compound & case & theory & mean distance from Mg to 4 N neighbours (for the defect's Mg) [Å] & net spin moment [μB] \\
\hline
wurtzite GaN & pair made of a Mg-for-Ga substitution and a Mn-for-Ga substitution, charge -1, Cs symmetry & DFT (r2SCAN) & 2.044 & 4 \\